Formula	Case	Method	Remark	Result
gas-phase protolysis Pt(MeCp)(CH3)F2 + HF → Pt(MeCp)F3 + CH4	-	ωB97X-D3(BJ)	-	d(Pt-C) for the reacting bond of reactant 1 2.04 Å; Mayer bond index for the Pt-C bond that reacts in the first reactant 0.91; Hirshfeld partial charge on the Pt atom of the first reactant 0.59 e; internuclear distance of the reacting H–F bond in the second reactant 0.93 Å; MBO(H–F) for the reacting bond in the second reactant 0.97
gaseous MoH((CH3)3CNH)((CH3)3CN)Cl2	-	ωB97X-D3(BJ)	-	molecular dipole moment 6.36 D
gaseous SeCl(SH)	name: chloro(sulfanyl)selenium	binary-encounter-Bethe (BEB) theory on G0W0 levels//ωB97X-D3(BJ)	not checked against measurements	electron-impact ionisation rate coefficient for Maxwellian electrons at kT = 2 eV 4.4e-16 m³/s; electron-impact ionisation rate coefficient for Maxwellian electrons at kT = 3 eV 3.4e-15 m³/s; electron-impact ionisation rate coefficient for Maxwellian electrons at kT = 5 eV 2e-14 m³/s; electron-impact ionisation rate coefficient for Maxwellian electrons at kT = 10 eV 9.6e-14 m³/s
hydroxylated monoclinic-phase ZrO2(-111) at 4.5 bridging OH per nm²	reaction O-H* + AlMe2(OiPr) → O-AlMe(OiPr)* + CH4 (first ligand exchange), slab area 1.33 nm² per cell	RPBE//r2SCAN+rVV10	not checked against measurements; includes a rearrangement of the surface	E(pre-reaction complex) − E(surface) − E(gas-phase reactant) -0.97 eV
amorphous In-Ga mixed oxide with a molar In-to-Ga ratio of 3:1	In atom (bonded to 5 O and 1 H; to 5 O without the defect; 2.25 Å from the defect) at interstitial H (charge -1; as H on metal; nearest metals Ga at 1.7 Å, In at 2.3 Å, Ga at 2.9 Å, Ga at 3.2 Å and In at 3.3 Å)	LAK on r2SCAN geometries	such values missed their lab check, which had only other elements; a learned potential made the glass; usually not the lowest form at this charge	¹¹⁵In quadrupolar coupling constant C_Q -119 MHz
perovskite modification of SrTiO3	(111) film at +1% biaxial strain, space group Cc, pseudocubic axes a ≤ b ≤ c, single domain at 0 K and fixed strain	r2SCAN+rVV10 with PBEsol's Born charges and ε∞	this method missed its lab check; a very soft mode makes the permittivity uncertain normal to the film; functionals disagree over twofold along one direction; functionals disagree on how polar it is; the cell is polar, so this may be a frozen ferroelectric's response; omits the quantum motion that keeps real SrTiO3 non-polar	zero-frequency dielectric constant for E ∥ b 330
gaseous CF3SO3H	name: trifluoromethanesulfonic acid	G0W0@ωB97X-D3(BJ)//ωB97X-D3(BJ)	not checked against measurements	binding energy of occupied level 12 counted down from the HOMO, degenerate levels counted once 21.4 eV; binding energy of occupied level 13 counted down from the HOMO, degenerate levels counted once 21.7 eV; binding energy of occupied level 14 counted down from the HOMO, degenerate levels counted once 23.2 eV; binding energy of occupied level 15 counted down from the HOMO, degenerate levels counted once 25.4 eV; binding energy of occupied level 16 counted down from the HOMO, degenerate levels counted once 32.9 eV; binding energy of occupied level 17 counted down from the HOMO, degenerate levels counted once 33.8 eV
aqueous-phase Si–C scission by HF2⁻ in the SiF3-CH2Si(OH)3 cluster model of SiC or SiCO	3 added explicit waters, c(etchant) = 1 mol/L, along the associative path	PBE0-D3(BJ)/SMD//B3LYP-D4	this method missed its lab check	ΔG(separated reactants → reactant complex) at 25 °C 6.0 kJ/mol; free energy of TS1 (Si–F formation with H transfer) relative to the isolated reactants at 25 °C 18.7 kJ/mol; Gibbs free energy of the first intermediate (adduct) relative to the separated reactants at 25 °C -8.7 kJ/mol; G(TS2) − G(separated reactants) for the Si–F bond-forming and H-transfer step at 25 °C 36.4 kJ/mol; Gibbs energy ΔG of the 2nd intermediate (addition complex) relative to the infinitely separated reactants at 25 °C 20.8 kJ/mol; Gibbs energy of the third transition state relative to the separated reactants (Si-C breaks and 3 H transfers, 25 °C) 98.9 kJ/mol
Y on Hf's site in a stack of amorphous HfO2 between TiN(001) electrodes	2.4 Å from the electrode's outer plane at interface 1, at a site bonded to 1 N + 5 O, 8.6×10¹³ per cm²	PBEsol	one site in one model; not checked against measurements	formation energy at the electrode Fermi level, referenced to hcp Y and hcp Hf -0.66 eV
reaction Al(CH3CH(CH2)CH3)3* → Al(CH3CH(CH2)CH3)2* + CH3CH(CH2)CH3* on Al/Sc-terminated Al3Sc(111) precovered with 10.3 Sc per nm²	cell cross-section 2.03 nm^2	optB88-vdW//rev-vdW-DF2	the same calculation in rev-vdW-DF2 missed its lab check on clean surfaces' barriers; the surface itself rearranges; no saddle was found on the path	E_max(proposed path) − E(adsorbed reactant) 0.31 eV; maximum energy along the proposed reaction path, relative to the gas-phase reactant -2.97 eV; E_top − E_top(clean surface) for the proposed reaction path, both vs. gas phase -1.58 eV
amorphous In-Zn mixed oxide with a molar In-to-Zn ratio of 1:2	Zn atom (neighbours O at 1.93, 1.96 and 2.00 Å; nearest metal Zn at 2.86 Å; 1.95 Å from the defect) at an O vacancy with one H 3.9 Å away (charge 0; as H on metal; the missing O was bonded to 1 In and 3 Zn; the metals nearest to the vacant site are In at 1.9 Å, Zn at 1.9 Å, In at 2.4 Å, In at 2.6 Å and Zn at 3.2 Å)	HSE06 on r2SCAN geometries	a learned potential made the glass; it may ionize in a larger cell; this form is never the stable one in HSE06	s-projected atomic spin population (PAW sphere) 0.047 electrons; l = 1 projected spin population in the atom's PAW augmentation sphere 0.042 electrons; l = 2 spin population in the atom's PAW augmentation sphere 0.002 electrons
elementary step H2* → 2 H* on the Co/Si-terminated (100) surface of CoSi bearing 8.5 preadsorbed Cl per nm²	cell cross-section 1.17 nm^2	rev-vdW-DF2	the surface itself rearranges	d_TS(H–H) of the breaking bond 1.20 Å; ν‡ (magnitude of the imaginary frequency, fixed slab) 660 cm⁻¹; transition-state net Bader charge of the adsorbate -0.10 e; ZPE difference between transition state and initial state -0.08 eV
pre-reaction complex of the gas-phase ligand exchange InH2(CH3) + BH3 → InH3 + BH2CH3	2S+1 = 1	ωB97X-D3(BJ)	-	ΔS with respect to the free reactants at 298 K and 1 bar -142.7 J/(mol K); In–B bond length (additional bond between the reactants) 2.40 Å; Mayer bond order for the additional inter-reactant In-B bond 0.34; H–B bond length (additional bond between the reactants) 1.28 Å; Mayer bond order for the additional inter-reactant H-B bond 0.63; q_Hirshfeld (first reactant fragment) 0.29 e
zinc-blende GaP	pair made of a substitutional Si impurity at the Ga site and a substitutional N impurity at the P site, charge 0, spin 1/2, about Cs symmetry, nucleus: Ga with 4 P at 2.36 to 2.38 Å, 7.37 Å from the atom with the most spin, mean of 2 alike	HSE06	probably depends on the cell's size; the isotropic part lacks core polarization	⁶⁹Ga A-tensor eigenvalue of least magnitude 110 MHz; ⁶⁹Ga principal hyperfine coupling constant (second largest in magnitude) 112 MHz; largest-magnitude principal value of the ⁶⁹Ga hyperfine tensor 119 MHz
Ir(acac)(CO)2 on O-covered Ir(111) at 7.4 O per nm²	1.61 nm² cell, acac: acetylacetonate	r2SCAN+rVV10//rev-vdW-DF2	the same calculation in rev-vdW-DF2 missed its lab check on clean surfaces	adsorption energy E_ads (negative = bound) -2.44 eV; adsorption energy difference from the bare surface (positive if weaker) 1.13 eV
Ni(TMEDA)Cl2* + Al(CH3)2Cl* → Ni(TMEDA)Cl* + Al(CH3)2Cl2* on Al-terminated Ni2Al3(10-11)	tmeda: tetramethylethylenediamine	r2SCAN+rVV10//rev-vdW-DF2	the same calculation in rev-vdW-DF2 missed its lab check; only an estimate, as no saddle converged; further bonds break past the saddle	barrier height from the separately adsorbed reactants 0.40 eV